Computed values

We ran r2SCAN on CrNaSe2 (No. 227) and found that its calculated Eg (direct) is 1.32 eV.
We ran r2SCAN on Rh2Sn (No. 194) and found that its volumetric mass density is 11.35 g/cm3, its energy above the lowest-energy combination of other phases is 53 meV atom⁻¹, its cohesive energy (E_coh) is 5.03 eV per atom and its density of states at the Fermi level is 0.90 per eV per atom.
We ran PBE on MnPt3Zn2 (No. 123) and found that its net magnetization is 0.0 Bohr magnetons per atom.
We ran r2SCAN on CaIr4Ni (No. 187) and found that its G-modulus is 86 GPa and its Young's modulus is 227 GPa.